## interstitial N$_{2}$ molecule in amorphous In-Ga-Zn oxide (In:Ga:Zn = 1:1:2), next to a void, where at charge 0 it settles as molecular N$_{2}$, both N atoms lacking metal bonds, Fermi level at the bottom of the conduction band, N$_{2}$ gas as the reference state
HSE results
remark: a learned potential made the glass; not checked against measurements; without dispersion; one site in one model
formation energy (charge 0): 0.97 eV

## PF$_{3}$-precovered Mo(110) (3.6 PF$_{3}$ per nm²) with adsorbed COOH, surface cell area 1.12 nm²
r²SCAN+rVV10//rev-vdW-DF2 results
remark: the same calculation in rev-vdW-DF2 missed its lab check on clean surfaces
formation energy (against H2O(g), CH4(g) and H2(g)): 0.55 eV
change in adsorption energy from the clean surface (positive if weaker): -0.05 eV

## interstitial H near the Si$_{3}$N$_{4}$/GaN interfaces on both polar faces, 2.5 Å into the GaN from interface 2, the N face, (000-1), of GaN against Si3N4, bonded to 1 N at charge +1, bonded to 2 Ga at charge -1, Fermi level at the VBM of GaN, against H2 molecules
HISS results
remark: one site in one model; not checked against measurements
formation energy (charge +1): -2.10 eV
formation energy (charge -1): 4.88 eV

## interstitial C near the interface of nitrided SiO2 on 4H-SiC(11-20), 0.1 Å into the amorphous SiO2 from interface 2, bonded to 1 H + 1 N + 1 Si at charge +2, bonded to 1 O + 2 Si at charge -2, Fermi level at the VBM of 4H-SiC, against graphite
HSE results
remark: one site in one model; includes a wider rearrangement of the stack; its rebonding leaves an atom further out short of a bond; not converged with the cell's size; not checked against measurements
formation energy (charge -2): 10.47 eV

## CHOH adsorbed on Ru(0001) precovered with 1.9 chd per nm², 1.59 nm² cell, chd: 1,3-cyclohexadiene
RPBE//rev-vdW-DF2 results
remark: the same calculation in rev-vdW-DF2 missed its lab check on clean surfaces; an adsorbed state may be short-lived
formation energy (against CH4(g), H2O(g) and H2(g)): 2.14 eV

## interstitial H in amorphous In-Al-O with an In/Al atomic ratio of 2/1, average over sites, Fermi energy at the conduction band bottom, with respect to ½H$_{2}$
HSE06 (relaxed in HSE06) results
remark: a learned potential made the glass; not checked against measurements; some of its traps are shallow in r2SCAN, and may ionise in a larger cell
formation energy (charge -1): 0.38 eV

## Al(CH3CH(CH2)CH3)3Cl adsorbed on Al/Cu-terminated η2-CuAl(001) (axes b < c < a)
optB88-vdW//rev-vdW-DF2 results
remark: the same calculation in rev-vdW-DF2 missed its lab check
formation energy (against Al(s), CH4(g), HCl(g) and H2(g)): 4.04 eV

## SiBr adsorbed on the ScSi (010) face terminated by scandium and silicon (c axis shortest, b axis longest)
optB88-vdW//rev-vdW-DF2 results
remark: the same calculation in rev-vdW-DF2 missed its lab check; an adsorbate has partly split; some starts fell apart, so it may be short-lived
formation energy (against SiH4(g), HBr(g) and H2(g)): -2.28 eV

## atomic H adsorbate on Si-terminated NiSi$_{2}$(111) with a preadsorbed Si density of 2.6 per nm², surface cell area 1.15 nm²
rev-vdW-DF2 results
remark: this method missed its lab check on clean surfaces
formation energy (against H2(g)): -0.38 eV
change in adsorption energy from the clean surface (positive if weaker): -0.10 eV

## near-interface V_Ga at Al$_{2}$O$_{3}$/Ga-terminated GaAs(001), 3.2 Å into the GaAs from interface 1, the upper cation-terminated (001) face of GaAs against Al2O3, at a site bonded to 4 As, Fermi level at the VBM of GaAs, against α-Ga
HISS results
remark: one site in one model; not converged with the cell's size; a hybrid's energy for a metal is a doubtful reference; not checked against measurements
formation energy (charge -2): 5.29 eV
formation energy (charge -3): 6.25 eV

## interstitial H near the SiO$_{2}$/GaN(1$\bar{1}$00) interface, 1.9 Å into the amorphous SiO2 from interface 2, bonded to 1 O at charge +1, bonded to 1 Si at charge -1, Fermi level at the VBM of GaN, against H2 molecules
r²SCAN results
remark: one site in one model; its depth differs with its charge; not checked against measurements
formation energy (charge -1): 3.10 eV

## SiH2Cl adsorbed on Si-terminated tetragonal WSi2(112) precovered with 16.9 F per nm², 1.24 nm² cell
rev-vdW-DF2 results
remark: this method missed its lab check on clean surfaces; the surface itself rearranges; the layer rearranges into a lower form than its reference; the layer has a lower arrangement that the search missed; may include a further rebuilding of the surface
formation energy (against SiH4(g), HCl(g) and H2(g)): -0.37 eV
change in adsorption energy from the clean surface (positive if weaker): 1.32 eV

## CHCHO adsorbed on the Rh(100) surface
rev-vdW-DF2 results
remark: this method missed its lab check
formation energy (against CH4(g), H2O(g) and H2(g)): 1.76 eV

## cyclo[C(CH$_{3}$)(Si)CHCHCHCH] adsorbed on Si-terminated ZrSi$_{2}$(021) (axes c < a < b)
r²SCAN+rVV10//rev-vdW-DF2 results
remark: the same calculation in rev-vdW-DF2 missed its lab check
formation energy (against CH4(g), SiH4(g) and H2(g)): 6.08 eV

## atomic H adsorbed on Ru/Si-terminated CsCl-type RuSi(110) precovered with 8.2 CH3 per nm², surface cell area 0.97 nm²
optB88-vdW//rev-vdW-DF2 results
remark: the same calculation in rev-vdW-DF2 missed its lab check on clean surfaces; the surface itself rearranges
formation energy (against H2(g)): -0.22 eV
change in adsorption energy from the clean surface (positive if weaker): -0.03 eV

## Hf(NH2)CpCl adsorbed on Hf/N-terminated HfN(100)
RPBE//rev-vdW-DF2 results
remark: the same calculation in rev-vdW-DF2 missed its lab check
formation energy (against Hf(s), CH4(g), HCl(g), NH3(g) and H2(g)): 2.58 eV

## interstitial C atom in the vicinity of the a-HfO$_{2}$/a-InGaZn$_{4}$O$_{7}$ interface, 4.5 Å into the amorphous InGaZn4O7 from interface 2, bonded to 3 O at charge +4, bonded to 1 Ga + 2 O at charge +2, Fermi level at the VBM of amorphous InGaZn4O7, against graphite
HSE results
remark: one site in one model; includes a wider rearrangement of the stack; the defect moves or rebonds away from this site; not converged with the cell's size; not checked against measurements
formation energy (charge +3): -5.62 eV

## near-interface V_Si in the Si(001)/SiO$_{2}$ system, interface model 3, Si region, 3.4 Å from interface no. 1, 4 Si in the site's first coordination shell, ε$_{F}$ at the Si valence band top, atoms exchanged with elemental Si
HSE results
remark: one site in one model; a nearby site is lower; a lower state of another sort isn't counted; includes a wider rearrangement of the stack; not checked against measurements
formation energy (charge 0): 3.52 eV

## O vacancy near the interface of amorphous Al$_{2}$O$_{3}$ on cubic bixbyite In$_{2}$O$_{3}$(001), 7.2 Å into the bixbyite In2O3 from interface 2, at a site bonded to 4 In, Fermi level at the VBM of bixbyite In2O3, against O2 molecules
r²SCAN results
remark: one site in one model; not checked against measurements
formation energy (charge +2): 0.19 eV
formation energy (charge +1): 2.12 eV
formation energy (charge 0): 4.19 eV

## one H sitting in an O vacancy of amorphous Sn-Zn oxide having Sn:Zn = 2:1, mean over sites, E$_{F}$ = E$_{CBM}$, vs. ½O$_{2}$ and ½H$_{2}$
r²SCAN results
remark: a learned potential made the glass; not checked against measurements
formation energy (charge +1): 2.71 eV

## interstitial O near the interface of amorphous HfO2 on amorphous In3GaZn2O8, 5.4 Å into the amorphous In3GaZn2O8 from interface 2, bonded to 2 O at charge +2, bonded to 2 In + 1 Zn at charge -2, Fermi level at the VBM of amorphous In3GaZn2O8, against O2 molecules
r²SCAN results
remark: one site in one model; not checked against measurements
formation energy (charge 0): 1.00 eV

## Mo((CH3)3CN)(N(CH3)2)2 adsorbed on Si-terminated Mo5Si3(110)
RPBE//rev-vdW-DF2 results
remark: the same calculation in rev-vdW-DF2 missed its lab check
formation energy (against Mo(s), CH4(g), NH3(g) and H2(g)): 9.41 eV

## SiH$_{2}$Cl adsorbed on Si-terminated IrSi(011) (axes b < a < c) precovered with 5.1 F per nm², surface cell area 1.57 nm²
RPBE//rev-vdW-DF2 results
remark: the same calculation in rev-vdW-DF2 missed its lab check on clean surfaces
formation energy (against SiH4(g), HCl(g) and H2(g)): -0.96 eV
change in adsorption energy from the clean surface (positive if weaker): 0.69 eV

## an interstitial N2 molecule in amorphous Ga-Zn oxide (Ga:Zn = 1:1), mean over sites beside voids, Fermi level at the conduction band minimum, against N2 gas
HSE06 (relaxed in HSE06) results
remark: a learned potential made the glass; not checked against measurements; without dispersion
formation energy (charge 0): 1.21 eV